DFT results

Formula & Theory & Remark & Result \\
\hline
film of SrO (100) [Fm-3m] on Cu2ZnGeS4 (001) [I-42m] & r2SCAN+rVV10 & - & work of interfacial separation 0.960 J m⁻²; shortest interatomic distance across the interface 1.94 angstrom; interfacial dipole energy -1.84 eV \\
Fm-3m Ni(110) on Fm-3m CaO(100), fit 2 & r2SCAN+rVV10 & this method failed a lab check: work of separation & work of interfacial separation 1.22 J m⁻² \\